We ran r²SCAN on Tl2CuMnCl6 [C2/m] (spins parallel) and found that its calculated energy band gap is 0.00 eV. When face-centered cubic iridium is calculated with AM05, the calculated energy band gap is 0.00 eV. Experiment gives it a band gap of 0 eV (fcc, a metal, no gap).